K3Cr3TiO8 in #166; r2SCAN+U; electrons per atom (filled shells, K 3p): 5.9; band centre from the valence band top (filled shells, K 3p): -13.39 eV; electrons per atom (filled shells, Cr 3d): 4.1; band centre from the valence band top (filled shells, Cr 3d): -2.05 eV; electrons per atom (filled shells, Ti 3d): 1.9; band centre from the valence band top (filled shells, Ti 3d): -4.00 eV
Nb2Pd8As in #71; r²SCAN; electrons per atom (filled shells, As 4p): 3.5; band centre from the Fermi level (filled shells, As 4p): -5.32 eV